DFT results

crystal & symmetry & method & result & observed \\
\hline
monoclinic HfThO₄ & P2/c & r2SCAN meta-GGA & crystal density 9.67 g/cc; cohesion energy 7.90 eV atom⁻¹ & - \\
Ge2ON2 & Cmc21 & r2SCAN+rVV10 & crystal density 4.62 g/cc; signed distance to the hull of all other phases (positive above) 28 meV atom⁻¹; cohesion energy 4.81 eV atom⁻¹ & - \\
rhombohedral Mg₄LiSbTe₃ & R3m & r2SCAN+rVV10 & crystal density 3.67 g/cc; signed distance to the hull of all other phases (positive above) 49 meV atom⁻¹; cohesion energy 3.00 eV atom⁻¹ & - \\
orthorhombic Ni₃Ba₃Li₄K₈As₆S₆ & Pmma & r2SCAN meta-GGA & crystal density 3.41 g/cc; signed distance to the hull of all other phases (positive above) 46 meV atom⁻¹; cohesion energy 3.41 eV atom⁻¹ & - \\
trigonal MoNbC & P3m1 & r2SCAN meta-GGA & crystal density 8.39 g/cc; signed distance to the hull of all other phases (positive above) 94 meV atom⁻¹; cohesion energy 6.92 eV atom⁻¹; Fermi-level density of states 0.38 per eV per atom & - \\
BaIn2Te4 & Cccm & r2SCAN+rVV10 & crystal density 5.51 g/cc; signed distance to the hull of all other phases (positive above) -56 meV atom⁻¹; cohesion energy 3.46 eV atom⁻¹ & - \\
tetragonal W₆Y₃Sr₄Ba₂N₁₈ & I4/mmm & r2SCAN meta-GGA & crystal density 7.82 g/cc; signed distance to the hull of all other phases (positive above) -3 meV atom⁻¹; cohesion energy 5.97 eV atom⁻¹; Fermi-level density of states 0.11 per eV per atom & - \\
SnIr2TeSe2 & P21 & r2SCAN+rVV10 & crystal density 10.74 g/cc; signed distance to the hull of all other phases (positive above) 166 meV atom⁻¹; cohesion energy 4.65 eV atom⁻¹; Fermi-level density of states 0.31 per eV per atom & - \\
cubic Bi₂Pd & Pa3̄ & r2SCAN meta-GGA & crystal density 11.21 g/cc; signed distance to the hull of all other phases (positive above) 28 meV atom⁻¹; cohesion energy 3.07 eV atom⁻¹; Fermi-level density of states 0.37 per eV per atom & Bi2Pd (α, C2/m): density = 11.65 g/cm³ (X-ray density) \\
trigonal GaLa₆Te₅ & P3̄m1 & r2SCAN+D4 & crystal density 6.35 g/cc; signed distance to the hull of all other phases (positive above) 61 meV atom⁻¹; Fermi-level density of states 0.62 per eV per atom & - \\
monoclinic Ta₅Ti₁₆LiC₁₄O₉ & Cm & r2SCAN meta-GGA & crystal density 6.81 g/cc; signed distance to the hull of all other phases (positive above) 65 meV atom⁻¹; cohesion energy 7.17 eV atom⁻¹; Fermi-level density of states 0.25 per eV per atom & - \\
NaCaCuSi & Pmmn & r2SCAN meta-GGA & crystal density 3.12 g/cc; cohesion energy 3.07 eV atom⁻¹; Fermi-level density of states 0.186 per eV per atom & - \\
trigonal Pd₂RuCo₃ & P3̄m1 & r2SCAN meta-GGA & crystal density 10.59 g/cc; signed distance to the hull of all other phases (positive above) 99 meV atom⁻¹; cohesion energy 4.69 eV atom⁻¹; Fermi-level density of states 0.85 per eV per atom & - \\
FeSi2 & P4/mmm & r2SCAN meta-GGA & crystal density 5.06 g/cc; signed distance to the hull of all other phases (positive above) 71 meV atom⁻¹; cohesion energy 4.88 eV atom⁻¹; Fermi-level density of states 0.30 per eV per atom & density = 4.99 g/cm³ (ferdisilicite (tetragonal)) \\
tetragonal TaRhO₄ & I4₁md & r2SCAN meta-GGA & crystal density 8.58 g/cc; signed distance to the hull of all other phases (positive above) 12 meV atom⁻¹; cohesion energy 6.31 eV atom⁻¹ & - \\
trigonal Al₂Tl₂Hf₈N₅ & P3̄m1 & r2SCAN meta-GGA & crystal density 12.23 g/cc; signed distance to the hull of all other phases (positive above) 62 meV atom⁻¹; cohesion energy 6.28 eV atom⁻¹; Fermi-level density of states 0.25 per eV per atom & - \\
triclinic Ga₄InHg₄KSe₆S₆ & P1 & r2SCAN meta-GGA & crystal density 5.50 g/cc; signed distance to the hull of all other phases (positive above) 34 meV atom⁻¹; cohesion energy 2.89 eV atom⁻¹ & - \\
ε-iron monosilicide & - & r2SCAN meta-GGA & crystal density 6.36 g/cc; signed distance to the hull of all other phases (positive above) -18 meV atom⁻¹; cohesion energy 4.94 eV atom⁻¹; Fermi-level density of states 0.33 per eV per atom & density = 6.21 g/cm³ (cubic) \\
hexagonal Al₁₂Zn & P6₃/m & r2SCAN meta-GGA & crystal density 3.13 g/cc; signed distance to the hull of all other phases (positive above) 31 meV atom⁻¹; cohesion energy 3.40 eV atom⁻¹; Fermi-level density of states 0.34 per eV per atom & - \\
rhombohedral Co₃Y & R3̄m & r2SCAN meta-GGA & crystal density 7.51 g/cc; signed distance to the hull of all other phases (positive above) 42 meV atom⁻¹; cohesion energy 4.66 eV atom⁻¹; Fermi-level density of states 0.88 per eV per atom & - \\
ZnSiN2 & I-42d & r2SCAN meta-GGA & crystal density 4.93 g/cc; signed distance to the hull of all other phases (positive above) 7 meV atom⁻¹; cohesion energy 4.89 eV atom⁻¹ & - \\
triclinic LAMOX & P1̄ & r2SCAN+U & crystal density 5.82 g/cc; signed distance to the hull of all other phases (positive above) -3 meV atom⁻¹ & - \\
tetragonal BeHoSi & I4₁md & r2SCAN meta-GGA & crystal density 6.52 g/cc; signed distance to the hull of all other phases (positive above) 22 meV atom⁻¹; Fermi-level density of states 0.37 per eV per atom & - \\
hexagonal Co₃Mo₄ & P6/mmm & r2SCAN meta-GGA & crystal density 9.89 g/cc; signed distance to the hull of all other phases (positive above) 121 meV atom⁻¹; cohesion energy 5.12 eV atom⁻¹; Fermi-level density of states 0.72 per eV per atom & - \\
orthorhombic La₃SbO₇ & Cmcm & r2SCAN meta-GGA & crystal density 6.53 g/cc; signed distance to the hull of all other phases (positive above) -77 meV atom⁻¹; cohesion energy 6.27 eV atom⁻¹ & - \\
Sc3B4Cl & P-6m2 & r2SCAN meta-GGA & crystal density 3.72 g/cc; signed distance to the hull of all other phases (positive above) 37 meV atom⁻¹; cohesion energy 5.86 eV atom⁻¹; Fermi-level density of states 0.24 per eV per atom & - \\
hexagonal Ge₆N₇ & P6/m & r2SCAN meta-GGA & crystal density 3.07 g/cc; signed distance to the hull of all other phases (positive above) 183 meV atom⁻¹; cohesion energy 4.34 eV atom⁻¹ & - \\
InSnTe3 & R3m & r2SCAN meta-GGA & crystal density 6.16 g/cc; cohesion energy 2.80 eV atom⁻¹; Fermi-level density of states 0.357 per eV per atom & - \\
tetragonal ReMnO₅ & I4̄ & r2SCAN meta-GGA & crystal density 5.61 g/cc; cohesion energy 5.36 eV atom⁻¹ & - \\
monoclinic KY₂C₄N₇ & P2₁/m & r2SCAN meta-GGA & crystal density 2.91 g/cc; signed distance to the hull of all other phases (positive above) 83 meV atom⁻¹; cohesion energy 6.01 eV atom⁻¹ & - \\
rhombohedral Sb₈Te₉ & R3̄m & r2SCAN+rVV10 & crystal density 6.37 g/cc; signed distance to the hull of all other phases (positive above) -2 meV atom⁻¹; cohesion energy 2.76 eV atom⁻¹; Fermi-level density of states 0.01 per eV per atom & - \\
rhombohedral MgCa₃Te₄ & R3̄m & r2SCAN+rVV10 & crystal density 4.47 g/cc; signed distance to the hull of all other phases (positive above) 21 meV atom⁻¹; cohesion energy 3.99 eV atom⁻¹ & - \\